First-principles data

| compound | space group | system | experimental value | method | remark | result |
|---|---|---|---|---|---|---|
| γ-TiAl | - | - | - | GGA-PBE | - | softest optical mode frequency at q = 0 (negative if unstable) 263.0 cm⁻¹ |
| ordered InP0.5As0.5 | No. 115 | (001) biaxial strain, ε∥ = +1%, ε⊥ = 0 | - | CHGNet 0.3.0 (machine-learned potential) | - | energy relative to the unstrained structure 1.489 meV per atom; mean in-plane stress (negative in compression) 0.819 GPa |
| ordered WSe1.25Te0.75 | No. 8 | under biaxial strain of +0.8% in the (100) plane | - | PET-OMAD-S+D3(BJ) (machine-learned potential) | - | energy relative to the unstrained structure 1.745 meV per atom; mean in-plane stress (negative in compression) 1.707 GPa |
| ordered WS1.5Se0.5 | No. 156 | under biaxial strain of -2.4% in the (0001) plane | - | PBE+D3(BJ) | - | softest optical mode frequency at q = 0 (negative if unstable) 30.40 cm⁻¹; orientationally averaged electronic relative permittivity εr,∞ 12.05; directionally averaged long-wavelength refractive index 3.472 |
| Li2SrHfGe2 | No. 189 | [11-20] axis strained uniaxially by -3.6% | - | PET-MAD-S 1.6+D3(BJ) (machine-learned potential) | - | atomic volume 19.4 Å³ per atom |
| TmLi2In | No. 225 | lattice parameters set to TmAu2In values | - | r²SCAN+rVV10 | - | calculated band gap 0.00 eV |
| NbW2Mo | No. 6 | - | - | GGA-PBEsol | - | N(E) within ~0.4 eV of EF 0.446 states/eV per atom; energy relative to the ordered P2/m structure 0.712 meV per atom |
| Mo3SnTe8 | - | 2D form | - | r2SCAN meta-GGA | - | N(E) within ~0.2 eV of EF 0.385 states/eV per atom |
| κ-Fe3AlC | No. 221 | - | - | r2SCAN meta-GGA | - | atomic volume 10.9 Å³ per atom |
| rock-salt PbTe | Fm-3m | +0.8% biaxial strain in the (111) plane | unstrained PbTe (Fm-3m): refractive index = 5.76 (at 8266 nm); unstrained PbTe (cubic, Fm-3m): electronic permittivity = 33 | DFT-LDA | doubtful | orientationally averaged electronic relative permittivity εr,∞ 32.70; directionally averaged long-wavelength refractive index 5.719 |
| Cu2InGaO4 | No. 12 | - | - | LAK | - | calculated direct band gap 1.215 eV |
| BaLaBiI8 | No. 5 | - | - | DFT-LDA | - | electron effective mass m* 0.49 m_e |
| Ge2As2Te5 | No. 164 | under biaxial strain of +1.2% in the (0001) plane | - | DFT-LDA | - | softest optical mode frequency at q = 0 (negative if unstable) -65.38 cm⁻¹ |
| CsH2SbO4 | No. 4 | under biaxial strain of -0.75% in the (001) plane | - | revPBE | - | electron effective mass m* 0.74 m_e |
| PAs | No. 160 | - | - | r2SCAN meta-GGA | - | atomic volume 19.7 Å³ per atom |
| Ba2ScTaO6 | No. 123 | - | - | MACE-MPA-0 (machine-learned potential) | - | atomic volume 14.5 Å³ per atom |
| In2AlGaO6 | No. 146 | under biaxial strain of -1% in the (0001) plane | - | GGA-PBE | doubtful | orientationally averaged effective hole mass (harmonic average) 1.624 m_e |
| Ga2InB3Sb6 | No. 156 | - | - | rev-vdW-DF2 | - | atomic volume 21.9 Å³ per atom |
| ordered ZnS0.5Se0.5 | No. 156 | under biaxial strain of +2% in the (0001) plane | - | GGA-PBE | without LO-TO splitting | ω_max(Γ) 283 cm⁻¹ |
| BiLaO3 | No. 161 | at p = 5 GPa | - | GGA-PBEsol | - | calculated direct band gap 3.305 eV |
| B6P | No. 166 | at p = 6 GPa | B6P (rhombohedral, R-3m) at ambient pressure: band gap = 3.4 eV (298 K, indirect) | r2SCAN meta-GGA | - | calculated band gap 2.72 eV |
| Sc5AlN6 | No. 157 | lattice parameters set to In5AlN6 values | - | GGA-PBEsol | - | calculated direct band gap 2.874 eV |
| Nb3WO8 | C2/m | -0.75% biaxial strain in the (001) plane | - | WC | - | N(E) within ~0.4 eV of EF 0.437 states/eV per atom |
| α-BeCl2 | No. 72 | under biaxial strain of +1% in the (100) plane | - | rVV10 | - | electron effective mass m* 0.42 m_e |
| NiSi2 | Fm-3m | +1% biaxial strain in the (111) plane | - | WC | - | N(E) within ~0.2 eV of EF 0.310 states/eV per atom; average electron speed at the Fermi level 6.735 10⁵ m/s |
| Rb6Cr2O7 | No. 14 | - | - | PBE+U | - | net magnetization 0.00 Bohr magnetons per atom |
| TaNbCN | No. 156 | under biaxial strain of -1.2% in the (11-20) plane | - | GGA-PBEsol | - | atomic volume 13.3 Å³ per atom |
| Hf2VNi | No. 123 | - | - | MACE-MPA-0 (machine-learned potential) | without LO-TO splitting | ω_max(Γ) 194 cm⁻¹ |
| NbMoCo6 | No. 187 | - | - | SevenNet-l3i5 (machine-learned potential) | - | C44 53.35 GPa; Poisson's ratio νH in the Hill approximation 0.394; longitudinal wave speed cL in a polycrystal 5.784 km/s; transverse elastic wave velocity in the polycrystal 2.422 km/s; θD^el 357.8 K |
| Mg2SnGeO6 | No. 146 | (11-20) biaxial strain, ε∥ = +2%, ε⊥ = 0 | - | PBE+D3(BJ) | doubtful | orientationally averaged effective hole mass (harmonic average) 2.033 m_e |
| CdO | P42/mnm | - | - | PET-MAD-S 1.6 (machine-learned potential) | - | C44 12.40 GPa; Poisson's ratio νH in the Hill approximation 0.441 |
| Al4P2AsSb | No. 8 | [010] axis strained by +3%, remaining dimensions unchanged | - | PBE+D3 | - | orientationally averaged effective hole mass (harmonic average) 0.242 m_e |